1. TiV2, thin (110)-oriented layer, thickness ~9 Å, Zr replacing the outermost Ti atoms: MS-PBEl density of states within about 0.2 eV of the Fermi level 1.594 states/eV per atom
2. Nb8Ni [I4/mmm], (100) slab, 14.3 Å thick layer: HSE06 hybrid DFT density of states within about 0.2 eV of the Fermi level 0.815 states/eV per atom
3. LuCuIn [P-62m], (10-10) slab, 6.3 Å thick layer: BEEF-vdW density of states within about 0.2 eV of the Fermi level 0.892 states/eV per atom
4. Mg4Ir2GeSi [P-6m2], (11-20) slab, 4.2 Å thick layer: DFT (PBEsol) density of states within about 0.2 eV of the Fermi level 0.691 states/eV per atom
5. ruthenium monosulfide (RuS) [P4/nmm], nanosheet, 4 ML: optB88-vdW density of states within about 0.2 eV of the Fermi level 0.307 states/eV per atom
6. LaPtGe3 [P2/m], (100) slab, 17.0 Å thick layer: rev-vdW-DF2 density of states within about 0.2 eV of the Fermi level 0.395 states/eV per atom
7. AuBi2F12 [P-1], sheet, 1 layer: r2SCAN+D3(BJ) density of states within about 0.2 eV of the Fermi level 0.243 states/eV per atom
8. RuPt [P4/mmm]: r2SCAN meta-GGA density of states within about 0.2 eV of the Fermi level 1.330 states/eV per atom, mean Fermi velocity 4.885 10⁵ m/s
9. Zr3N2 [R3m], (11-20) slab, 4.8 Å thick layer: HISS density of states within about 0.2 eV of the Fermi level 0.478 states/eV per atom
10. ScTi3In3 [P63/m], (10-10) slab, 14.2 Å thick layer: DFT (PBEsol) density of states within about 0.2 eV of the Fermi level 1.210 states/eV per atom
11. VRuRhZn [F-43m], (110) slab, 8.4 Å thick layer: DFT (PBEsol) density of states within about 0.2 eV of the Fermi level 0.717 states/eV per atom
12. Ni7Ge2Si [I4/mmm]: HSE06 hybrid DFT density of states within about 0.2 eV of the Fermi level 0.301 states/eV per atom
13. Y2Zn2Al, thin (100)-oriented layer, ~10 Å thick, indexed on the ordered crystal's axes: DFT (PBEsol) density of states within about 0.2 eV of the Fermi level 0.935 states/eV per atom
14. GaAl4N2As3 [R3m]: vdW-DF3-opt2 density of states within about 0.2 eV of the Fermi level 0.072 states/eV per atom
15. sodium ozonide (NaO3) [Imm2]: r2SCAN meta-GGA density of states within about 0.2 eV of the Fermi level 0.342 states/eV per atom, mean Fermi velocity 2.197 10⁵ m/s
16. Sn [Pa-3], (110) surface, 4.2 Å film: DFT-LDA density of states within about 0.2 eV of the Fermi level 0.652 states/eV per atom